First-principles data

According to LDA, W2Ru7Co (space group P3m1, no. 156) has a magnetization M of 0.0 Bohr magnetons per atom.
At the HSE level, MnCoPd2Ni2 (space group P2/m, no. 10) (ε = +1.5% along [010], all other strain components zero) shows a magnetization M of 1.5 Bohr magnetons per atom.